Computed values

PET-OMat-S (machine-learned potential) predicts that a neutral Zr vacancy (site 3 of 3) in HfZr5C5 (P-1) (33-atom cell, from the pure elements) has an energy of formation of 6.24 eV. DFT (PBEsol) gives a neutral V(Mo) center (next to 7 Ge and 2 Si) in Ge6Mo3Si2Ta (Pm) (24-atom simulation cell, with respect to the elemental phases) an energy of formation of 2.97 eV. DFT (PBEsol) gives a neutral V(Ca) center in CaGaGeRh3 (P-6m2) (36-atom simulation cell, with respect to the elemental phases) an energy of formation of 4.19 eV. DFT (PBEsol) gives a neutral Vac(W) center (site 2 of 3) in N6VW5 (P-6m2) (48-atom simulation cell, with respect to the elemental phases) (remark: doubtful) an energy of formation of -2.15 eV. DFT (PBEsol) predicts that a neutral Ge(i) center in CoGe2Nb (P4/nmm) (32-atom simulation cell, with respect to the elemental phases) has an energy of formation of 4.71 eV. PET-OMat-S+D3(BJ) (machine-learned potential) predicts that a neutral V(Si) center (4-fold site) in ordered Sn0.5GeSi1.5N4 (Imm2) (28-atom simulation cell, with respect to the elemental phases) (remark: doubtful: the cell, or its vacuum, may be too small for this result) has an energy of formation of 8.34 eV. DFT (r2SCAN) predicts that a neutral V(Cu) center in BiCuGeY2 (P63/mmc) (30-atom simulation cell, with respect to the elemental phases) has an energy of formation of 0.77 eV. MACE-MPA-0 (machine-learned potential) predicts that a neutral V(Cd) center in CdO (cadmium oxide) (Fm-3m) (O-rich limit, 32-atom supercell) has an energy of formation of 0.73 eV.